DFT-r2SCAN run on Sb_i in amorphous W2N, relaxed from the largest voids, mean over sites (remark: a learned potential made the glass) finished: Sb Bader charge in the transition state for the lowest-barrier migration hop = -0.27 e, Bader volume of Sb at the saddle point of the lowest-barrier hop = 21.6 Å^3, local moment on the Sb atom at the top of the lowest migration barrier = 0.0 Bohr magnetons, first-neighbor distance of Sb at the saddle of the hop with the lowest activation energy = 2.57 Å
DFT-r2SCAN run on extra Sb atom in organosilicate glass (SiCOH) with CH2 as a quarter of its bridges, charge +3, mean over cells' lowest sites (remark: the glass is a bond-switching model) finished: Bader charge of Sb = 1.82 e, total magnetisation = 0 Bohr magnetons
DFT-r2SCAN run on Sb_i in a-SiCN:H ([H] = 39 at.%), charge 0, mean over cells (remark: the glass is a bond-switching model) finished: Bader charge of Sb in the initial state of the migration = 0.31 e, total magnetization at the starting point of the migration path = 1 Bohr magnetons, shortest interatomic distance to Sb in the initial state of migration = 2.19 Å, strain energy of the amorphous host at the initial state of the hop = 2.52 eV
DFT-r2SCAN run on A-La2O3, Sb incorporated on the La sublattice (Sb_La), charge 0, atom: Sb with 4 O at 2.05 to 2.14 Å, part of the defect finished: net Bader charge on Sb in the ground state = 1.87 e
r²SCAN+rVV10 run on single Sb atom on freestanding GaS monolayer with one S vacancy in the top S layer, where it lands from below finished: Bader charge of Sb = 0.04 e, site-projected moment of Sb (Hirshfeld scheme) = 2.79 Bohr magnetons, total magnetisation = 3 Bohr magnetons, shortest Sb–S interatomic distance = 3.82 Å
r²SCAN+rVV10 run on single Sb atom on freestanding pristine monolayer 1T-TiS2, where it lands finished: Bader charge of Sb = 1.27 e, shortest Sb–S interatomic distance = 2.44 Å, shortest Sb–Ti interatomic distance = 3.10 Å
r²SCAN (VASP) run on SiC (P6_3mc, no. 186), substitutional Sb on the Si site at the (4,4) quadruple Shockley stacking fault on the (0001) plane, 4H polytype, Zhdanov numbers counted towards the Si face, charge +1 finished: Bader charge of Sb at the site nearest the fault plane = 1.7 e, closest antimony–carbon contact at the position nearest the plane of the fault = 2.062 Å, off-center displacement of Sb at the site closest to the fault plane = 0.00 Å, QTAIM charge of Sb at a site remote from the fault = 1.7 e, minimum Sb–C distance far from the fault plane = 2.062 Å, off-center displacement of Sb far from the fault = 0.00 Å
r²SCAN+rVV10 run on 1H-WS2 monolayer, free-standing, with two side-by-side S vacancies in the upper S plane and one Sb atom, where it lands from below finished: Bader charge of Sb = 0.34 e, site-projected moment of Sb (Hirshfeld scheme) = 1.25 Bohr magnetons, total magnetisation = 1 Bohr magnetons, shortest Sb–S interatomic distance = 2.43 Å